Formula	Space group	System	Functional	Result
YAgZn intermetallic	P-6m2, no. 187	lattice parameters set to YAgAl values	HSEsol+SOC	DOS within ~0.4 eV of EF 0.576 states/eV per atom
In4AlSb5	I-4m2	-	HSE06	ΔEf -0.2 eV per atom